Calculated properties

crystal, symmetry, case, method, surface formation energy [J/m^2]
orthorhombic NbTe₅, #63, (010) surface, r2SCAN+D4, 0.12